Cu3AsSe2S2 [#5]
functional: HSE06+SOC
mean electron effective mass: 0.38 electron masses

NaScVCl6 [#163]
functional: r²SCAN+U
mean electron effective mass: 12.00 electron masses

Ba4VN4 [P-1]
functional: r²SCAN
mean electron effective mass: 0.80 electron masses

iron(II) titanate [#1]
functional: r²SCAN+U
mean electron effective mass: 6.10 electron masses

K4Mg3H10 [#139]
functional: r²SCAN
mean electron effective mass: 0.81 electron masses

LiPb2BiTe4 [#10]
functional: r²SCAN+rVV10
mean electron effective mass: 0.14 electron masses

Tl2NiCl2F2 [#12]
functional: r²SCAN+U+rVV10
mean electron effective mass: 4.60 electron masses

CsRb2Tl3Br6 [#12]
functional: r²SCAN+rVV10
mean electron effective mass: 0.47 electron masses